Simulation summary

Q: What does DFT-r2SCAN give for the Ag_Pd defect in PdV6Sb (Pm-3) (1 in 4) (remark: doubtful: it includes the strain energy of another functional's geometry)?
A: The substitution energy E_sub is 1.60 eV.